Calculations on neutral Ga on the As site in GaAl3P3As (Amm2) (relative to the pure elements, supercell of 32 atoms) with DFT-LDA (remark: doubtful: it includes the strain energy of another functional's geometry) yield a formation energy of 2.70 eV.
With MS-PBEl, we obtain for S substituting for O (site 3 of 4) in V2TiMoO8 (Cmm2) (1 out of 16) (remark: doubtful: it includes the strain energy of another functional's geometry) a substitution energy of 4.07 eV.
Calculations on neutral Ti on the Si site (site 3 of 3) in Ti4Si3Ge (P2/m) (32 atoms/cell) with r2SCAN meta-GGA yield a mean outward shift of the defect site's first shell of neighbours of -0.017 Å and a largest shift of a host atom of 0.184 Å.
With GGA-PBEsol, we obtain for a neutral Y vacancy (site 3 of 3) in La2Y3LuO9 (P3m1) (relative to the pure elements, supercell of 45 atoms) a formation energy of 12.70 eV.
Calculations on O substituting for N (next to 6 Zr) in HfZr3N4 (P4/mmm) (1 out of 16) with HSE06 hybrid DFT yield a density of states within about 0.4 eV of the Fermi level of 0.294 states/eV per atom.
Calculations on the (010) surface plane of Pt2B (Pnnm) (5.6 Å slab) with r2SCAN+SOC yield a surface energy of 2.07 J/m2.
Calculations on Ca substituting for Na (site 2 of 3) in Na2PdO3 (C2/m) (1 out of 12) with r2SCAN meta-GGA yield a lattice constant a of 5.420 Å, a lattice constant b of 9.414 Å, a lattice constant c of 5.616 Å, a mean distance from the doped site to its 6 nearest neighbours of 2.264 Å and a change in volume per atom of 2.423 %.
Calculations on the (001) surface plane of W4Mo3 (C2/m) (5.2 Å slab) with GGA-PBEsol yield a surface energy of 4.09 J/m2.